Simulation summary

Formula  System  Functional  Remark  Result
TiN(100) (clean surface)  surface N atom (bonded to 5 Ti, and to Ru of the adsorbate; 0.2 Å below the adsorbate-free surface's top heavy atom) beside the adsorbed product of the step RuCp2 → Ru(C5H5)* + C5H5*, coverage 0.86 per nm²  RPBE ΔSCF on r2SCAN+rVV10 geometries  its lab check passed, but had no case like this; the product may have lower forms  N 1s core-electron binding energy (CEBE) from E<sub>F</sub> on a scale anchored to one measured line 397.71 eV; E<sub>B</sub>(N 1s) − E<sub>B</sub>(substrate N 1s) 0.49 eV
α-cristobalite SiO<sub>2</sub>(101) surface with 4.9 single silanol groups per nm²  N atom (in C6H18HfN3; bonded to 2 C and Hf; one of 3 alike) of the adsorbed product of the step O-H* + HfCp(NMe2)3 → O-Hf(NMe2)3* + CpH, coverage 0.61 per nm²  HSE06 ΔSCF on r2SCAN+rVV10 geometries  its lab check passed, but had no case like this; the product may have lower forms  E<sub>B</sub>(N 1s) (adsorbate-free surface E<sub>vac</sub> = 0, calibrated to one experimental line) 403.16 eV
clean wurtzite ZnO(10-10)  N atom (in C6H18HfN3; bonded to 2 C and Hf, and to Zn of the surface; one of 2 alike) of the adsorbed product of the step Hf(NMe2)4 → Hf(NMe2)3* + NMe2*, coverage 0.75 per nm²  HSE06 ΔSCF on r2SCAN+rVV10 geometries  its lab check passed, but had no case like this; the product may have lower forms  E<sub>B</sub>(N 1s) (adsorbate-free surface E<sub>vac</sub> = 0, calibrated to one experimental line) 403.60 eV
bilayer of a-Al<sub>2</sub>O<sub>3</sub> on top of a-In<sub>3</sub>GaZn<sub>2</sub>O<sub>8</sub>  added N atom (bonded to 4 Al at 1.80 to 1.99 Å; 5.3 Å into the amorphous Al2O3 from the interface) at an O vacancy with added N (charge -1; 5.3 Å into the amorphous Al2O3 from the interface) in a stack  r2SCAN ΔSCF on HSE06 geometries  atoms' shifts narrowly missed their lab check; one small model of the interface  N 1s binding energy relative to the valence band maximum of amorphous In<sub>3</sub>GaZn<sub>2</sub>O<sub>8</sub>, calibrated to one measured peak 393.54 eV